Simulation summary

[LDA+SOC] PtRh2Sc (space group No. 123): near-Fermi-level density of states (DOS, window half-width ≈ 0.4 eV) = 0.903 states/eV per atom
[DFT-LDA] Y4SbBi3 (space group P2/c): near-Fermi-level density of states (DOS, window half-width ≈ 0.4 eV) = 0.164 states/eV per atom
[GAM] TaW3S4Se4 (space group Pm), Bi substituting for W (site 3 of 3), 1 in 6: near-Fermi-level density of states (DOS, window half-width ≈ 0.4 eV) = 0.410 states/eV per atom
[HSEsol] CdPd3PtZn (space group No. 139): near-Fermi-level density of states (DOS, window half-width ≈ 0.4 eV) = 0.405 states/eV per atom